1. (101) surface of α-cristobalite SiO2 with 4.9 Q³ silanols/nm², band of the O-H stretch of hydrogen-bonded OH bonded to Si (the lower in wavenumber of 2 such; one mode per cell) at the reacting site after the step O-H* + Hf(OiPr)4 → O-Hf(OiPr)3* + iPrOH, in-plane cell area of 1.6 nm²: GGA-PBEsol (remark: not checked against measurements; another conformer than in r2SCAN+rVV10; the product may have lower forms; rough, from few k-points) in-plane IR intensity per cell (x + y) 1700 km/mol